Calculated properties

| formula | space group | system | method | remark | result |
|---|---|---|---|---|---|
| CaCl$_{6}$Li$_{2}$Pb | R3, No. 146 | Mg on the Li site (site 2 of 2), 1 of 8 replaced | MS0 | - | net spin moment of the cell 0.998 μB; largest spin moment on one atom 0.341 μB |
| Ag$_{2}$Mg$_{5}$Zn | Pbam, No. 55 | neutral Mg-site vacancy (next to 4 Ag, 8 Mg and 2 Zn), supercell size: 32 atoms, reference: pure elements | DFT-LDA | doubtful: it includes the strain energy of another functional's geometry | defect formation energy 0.60 eV |
| MnMo$_{5}$Nb$_{6}$(001) surface | Immm, No. 71 | film thickness 6.7 Å | HSE | doubtful: it includes the strain energy of another functional's geometry | surface energy 3.01 J/m² |
| IrNb$_{4}$Ti$_{4}$ | I4/mmm, No. 139 | - | GGA-PBEsol | - | energy of formation -0.23 eV per atom |